r2SCAN run on intermetallic Ni3Cu2Zn3 (Immm), under biaxial strain of -3% in the (001) plane finished: longest Ni bond length in the first coordination shell = 2.954 angstrom, εzz (z normal to the (001) plane) = 1.991 %
r2SCAN run on intermetallic Hf2Co3Ni4 (C2/m), under biaxial strain of -0.8% in the (010) plane finished: longest Ni bond length in the first coordination shell = 2.760 angstrom, εzz (z normal to the (010) plane) = 0.696 %
r2SCAN run on intermetallic Fe5CoNi (Cm), under biaxial strain of -3% in the (100) plane finished: longest Ni bond length in the first coordination shell = 2.998 angstrom, εzz (z normal to the (100) plane) = 3.366 %
r2SCAN run on CoPtNiSi3 (cobalt platinum nickel silicide) (Pmm2), under biaxial strain of +1% in the (100) plane finished: longest Ni bond length in the first coordination shell = 2.520 angstrom, εzz (z normal to the (100) plane) = -1.714 %
r2SCAN run on Nb2Ni2Zn3 (C2/m), +1% uniaxial strain along [010] finished: longest Ni bond length in the first coordination shell = 2.808 angstrom, strain averaged over the two transverse directions = -0.385 %
r2SCAN run on intermetallic Mo2WCo5Ni4 (Pmm2) finished: longest Ni bond length in the first coordination shell = 2.586 angstrom
r2SCAN run on Ni3B2 (nickel boride) (Immm), uniaxial strain ε = -1% along [001] finished: longest Ni bond length in the first coordination shell = 2.763 angstrom, strain averaged over the two transverse directions = 0.289 %
r2SCAN run on Ni3S (nickel sulfide) (C2/m), at 10 gigapascals finished: longest Ni bond length in the first coordination shell = 2.554 angstrom, volume change = -5.352 %
r2SCAN run on intermetallic PdCo2Pt5Ni2 (P2/m), uniaxial strain ε = -1% along [100] finished: longest Ni bond length in the first coordination shell = 2.788 angstrom, strain averaged over the two transverse directions = 0.284 %
r2SCAN run on intermetallic Ni3Ag2In (C2), at 20 gigapascals finished: longest Ni bond length in the first coordination shell = 2.872 angstrom, volume change = -10.07 %
r2SCAN run on Ti2Ni3 (Cmcm), +2% uniaxial strain along [100] finished: longest Ni bond length in the first coordination shell = 2.834 angstrom, strain averaged over the two transverse directions = -0.573 %
r2SCAN run on Ni2GeSi (Pmc21), uniaxial strain ε = +0.8% along [100] finished: longest Ni bond length in the first coordination shell = 2.750 angstrom